Calculated properties

When LuO<sub>3</sub> [Cmcm] (under biaxial strain of -2% in the (001) plane) is calculated with r²SCAN, the electronic DOS in a window of about ±0.2 eV centered on the Fermi energy is 1.036 states/eV per atom, the strain energy is 3.736 meV per atom and the average in-plane stress (σ<sub>xx</sub> + σ<sub>yy</sub>)/2 (tensile > 0) is -2.607 GPa.
We ran rev-vdW-DF2 on Ti<sub>2</sub>TaNbGe<sub>4</sub>As<sub>4</sub> [I4mm] and found that its electronic DOS in a window of about ±0.4 eV centered on the Fermi energy is 0.312 states/eV per atom.